{"compound": "a free-standing (-111) film of 5 cation layers cut from monoclinic (P21/c) Hf0.5Zr0.5O2", "system": "Hf and Zr in alternate planes, with 1 NH3 taken up on each face per 44 Å² cell", "method": "PBEsol on r2SCAN+rVV10 geometries", "remark": "not checked against measurements; sensitive to the arrangement of H", "magnitude of the difference between its faces' vacuum levels [eV]": 0.00}
{"compound": "m-HfO2 (010) slab in vacuum (P21/c, 6 cation layers)", "system": "2 NH3(ads) per side per cell, cell area 26 Å²", "method": "r2SCAN+rVV10", "remark": "not checked against measurements; sensitive to the arrangement of H", "magnitude of the difference between its faces' vacuum levels [eV]": 0.01, "change in ionisation energy from the bare film (from the bulk band edge, mean of both faces) [eV]": -3.55}
{"compound": "m-ZrO2 (111) slab in vacuum (P21/c, 5 cation layers)", "system": "1 NH3(ads) per side per cell, cell area 49 Å²", "method": "r2SCAN on r2SCAN+rVV10 geometries", "remark": "not checked against measurements; sensitive to the arrangement of H", "magnitude of the difference between its faces' vacuum levels [eV]": 0.00}